La5Si2Sb in Fmmm, Ga substituting for Si, 1 in 8 by hybrid DFT (HSE06) (remark: doubtful: this method may have relaxed the cell to another structure than the given one) => density of states N(E) averaged over approximately E$_F$ ± 0.4 eV 0.895 states/eV per atom
hexagonal NbGe$_2$ in P6$_4$22, $\mathrm{Ti_{Nb}}$ center, 1 out of 9 by HSE12 => density of states N(E) averaged over approximately E$_F$ ± 0.4 eV 0.257 states/eV per atom
hexagonal Sr$_5$Al$_6$ in P-6m2 by DFT (LDA) => density of states N(E) averaged over approximately E$_F$ ± 0.4 eV 0.622 states/eV per atom
monoclinic AgSn$_2$InTe$_4$ in P2/m, neutral $\mathrm{Ag_{i}}$ center, relative to the pure elements, supercell of 32 atoms by r²SCAN+SOC (remark: doubtful: it includes the strain energy of another functional's geometry) => formation energy 1.05 eV
Sr2MgNiIn6 in P-3m1, (10-10) surface, 6.0 Å film by BEEF-vdW (remark: doubtful: it includes the strain energy of another functional's geometry) => surface energy per unit area 0.57 J/m²
cubic TaPtAl in F-43m by EAM (force field) => lowest q = 0 optical phonon frequency ν$_{opt}$ (minus sign if imaginary) 120.6 cm^-1
orthorhombic In$_3$GaTe$_4$ in Cmmm, $\mathrm{Pb_{Ga}}$ center, 1 out of 4 by DFT-PBEsol => density of states N(E) averaged over approximately E$_F$ ± 0.4 eV 0.426 states/eV per atom
CaPb2Br6 in C2/m, sheet, 2 layers by rVV10 => calculated energy band gap 3.01 eV
orthorhombic Nb$_2$Pt$_3$ in Immm by hybrid DFT (HSE06) (remark: doubtful: it includes the strain energy of another functional's geometry) => formation energy -0.81 eV/atom
Sc3BC3 in P4/mmm, (110) surface, 9.3 Å film by DFT (r2SCAN) => surface energy per unit area 1.26 J/m²
Mn$_2$CoO$_6$, $\mathrm{Fe_{Mn}}$ center in a sheet, 1 out of 8 by DFT (r2SCAN) => calculated largest gap near E$_F$ 0.475 eV, calculated energy gap between occupied and unoccupied states 0.268 eV
orthorhombic CsPbBr$_3$ in Cmcm, (100) surface, 6.7-Å-thick slab by hybrid DFT (HSE06) => electron affinity (EA) 2.64 eV
tetragonal SrHfO$_3$, $\mathrm{Y_{Hf}}$ center, 1 out of 6 by hybrid DFT (HSE06) (remark: doubtful: it includes the strain energy of another functional's geometry) => substitutional energy 4.18 eV
LaTi2Rh2 in I4/mmm, (100) surface, 4.3 Å film by DFT-PBEsol => work function 3.67 eV
Li2MgGeTe4 in I-4, I substituting for Te, 1 in 16 by TASK => calculated energy gap between occupied and unoccupied states 0.644 eV
orthorhombic Al$_5$P$_2$AsSb$_2$ in Imm2, (100) surface, 8.2-Å-thick slab by DFT (r2SCAN) => surface energy per unit area 0.75 J/m²
4H-ZnS in P63mc, V substituting for Zn (site 2 of 2), 1 in 16 by PBEsol+DMFT => largest paramagnetic-state d-shell local moment at long times 2.855 μ_B, largest instantaneous d-shell magnetic moment 2.968 μ_B
orthorhombic TaPt$_2$Pd in Pmmn by DFT (r2SCAN) => V/N 15.4 Å³/atom
monoclinic In$_2$Ga$_3$P$_4$As in Cm, neutral $\mathrm{Va_{In}}$ center (next to 4 P), relative to the pure elements, supercell of 30 atoms by DFT-PBEsol => formation energy 3.72 eV
ScAgSn2Se4 in P2/m by hybrid DFT (HSE06) => calculated largest gap near E$_F$ 0.688 eV, calculated energy gap between occupied and unoccupied states 0.688 eV
Ta5NbRh2 in P-4m2, neutral Ta vacancy (site 1 of 2), 32-atom cell, from the pure elements by PET-OMAD-S (machine-learned potential) => formation energy 2.99 eV
orthorhombic Sc$_2$Ru$_3$In in Cmmm, neutral $\mathrm{Va_{Sc}}$ center, periodic cell with 24 atoms by r²SCAN+D3(BJ)+SOC => density of states N(E) averaged over approximately E$_F$ ± 0.4 eV 0.750 states/eV per atom
tetragonal Au$_2$Ag$_3$ in I4/mmm, $\mathrm{Pt_{Ag}}$ center (next to 4 Ag and 8 Au), 1 out of 15 by hybrid DFT (HSE06) (remark: doubtful: it includes the strain energy of another functional's geometry) => substitutional energy 0.11 eV
monoclinic CoNi$_2$Cu$_2$ in C2 by EAM (force field) => V/N 11.3 Å³/atom